DFT results

Within WC, LaSc₂In₃ (P4/mmm) is found to have a density of states within about 0.2 eV of the Fermi level of 0.670 states/eV per atom.

Within r2SCAN meta-GGA, MgRuPd₂ (P4/mmm) is found to have a lowest optical phonon at the zone centre (negative if imaginary) of 117.8 cm⁻¹.